First-principles data

With r²SCAN, we obtain for Au5Mn [Pmmn, No. 59] (spins antiparallel between neighbouring (010) planes) a reflectance at 589 nm of 69.08 %, a real part of the complex refractive index at 589 nm of 1.558, an optical extinction coefficient at a wavelength of 589 nm of 3.689, a real part of the complex refractive index at 193 nm of 1.355 and an optical extinction coefficient at a wavelength of 193 nm of 1.435.
Calculations on CaBi2TiO6 [R3] (at 4 GPa) with TPSSh yield a theoretical band gap of 3.78 eV.
With PET-MAD-S 1.6 (machine-learned potential), we obtain for Sn6Ge5Si [P3m1] a formation energy from the elements of 0.12 eV atom⁻¹.
Calculations on Al7PAs2Sb4 [R3m] (at 6 GPa) with r²SCAN+D4 yield a directionally averaged hole effective mass (harmonic mean) of 0.308 m₀.
With WC, we obtain for TiTe3 [P21/m] (remark: doubtful: it includes the strain energy of another functional's geometry) a formation energy from the elements of -0.52 eV atom⁻¹.
Calculations on Mn2TmGe2 [I4/mmm, No. 139] (ε_biax = -3% in the (110) plane) with rMS-RPBEl yield a magnetic moment of 1.16 μB/atom.
With r²SCAN, we obtain for LiGeBiTe3 [P3m1, No. 156] a Debye temperature from elastic constants of 154.5 K.
Calculations on Mg2CuGaSe4 [I-4] (at 6 GPa) with r²SCAN yield an atomic volume of 22.0 Å³ per atom.
With HSE06, we obtain for InAu2Ag [Cmc21, No. 36] a lowest zone-center optical phonon frequency (negative if imaginary) of 15.45 cm^-1.
Calculations on AlInHg2Cl4 [Cm, No. 8] with HSE06 yield a theoretical E_g^dir of 1.398 eV and a directionally averaged hole effective mass (harmonic mean) of 0.164 m₀.
Calculations on Pb2STe [Cmmm] with r²SCAN yield an energy difference ΔE with respect to the I41/amd ordered configuration of -25.06 meV atom⁻¹.
With r²SCAN, we obtain for Y5ScFe2O2 [Amm2] (on the lattice of Y5ScGa2O2) a DOS within ~0.2 eV of E_F of 0.635 states/eV per atom, a degree of spin polarisation around E_F of -5.68 % and a maximum local spin moment of 2.497 μB.
With WC, we obtain for potassium niobate [Pm-3m, No. 221] (P = 8 GPa) a m_e* of 0.37 m₀.
Calculations on NiLaBaSbO6 [Cm, No. 8] (P = 4 GPa) with PET-OMat-S (machine-learned potential) yield an atomic volume of 13.1 Å³ per atom.
Calculations on Pb2AgCa [P4/nmm, No. 129] with r²SCAN yield a polycrystalline shear modulus in the Voigt-Reuss-Hill approximation of 13.61 GPa, a Young's modulus E in the Hill approximation of 37.05 GPa, a stiffness matrix element C11 of 66.97 GPa, a stiffness matrix element C12 of 36.04 GPa, a stiffness matrix element C13 of 34.15 GPa and a stiffness matrix element C33 of 59.24 GPa.
Calculations on BaLaPt [P4/nmm] with PET-MAD-S 1.6 (machine-learned potential) yield a lowest zone-center optical phonon frequency (negative if imaginary) of 33.16 cm^-1.